Calculated properties

Compound; Space group; Case; Method; Remark; Average volume per atom [Å3/atom]
LuHfZr2N4; P2/m; -; r²SCAN; -; 12.2
BaCu2P2; P4/nmm; +3% biaxial strain in the (001) plane; MACE-MPA-0 (machine-learned potential); -; 19.2
fcc Ar; Fm-3m; -0.8% biaxial strain in the (111) plane; PET-OMat-S+D3(BJ) (machine-learned potential); -; 38.6
MgErCu2; No. 225; -; PET-OMat-S (machine-learned potential); not the ground state; 17.8
In2TiBr2I4; C2/m; -; r²SCAN; -; 36.3
HfTi2Pt4Sb4; No. 40; -; HSE; -; 21.5
TaNbAsBi; No. 8; -; PET-MAD-S 1.6 (machine-learned potential); -; 20.0
La2YMn4Sn4; No. 71; under 6 GPa pressure; HISS; not the ground state; 23.1
AlGaN2; R-3m; -; PET-OMAD-S+D3(BJ) (machine-learned potential); -; 8.7
MnFe2Pt2Co; No. 123; -; GGA-PBEsol; -; 13.0
Mn3Pt2Fe3; No. 166; -; GGA-PBEsol; not the ground state; 12.6
Fe4CoAl2; No. 166; -; GGA-PBEsol; -; 11.2
Sc2HfN3; P-3m1; -; GGA-PBEsol; -; 11.2
CoNiGeSi3; R3m; -; GGA-PBEsol; -; 13.2
Sc2CoAs; No. 38; (010)-plane biaxial strain: +2.4%; HSE; -; 17.8
La4Zn4SiGe3; No. 5; -; HSE12; -; 23.0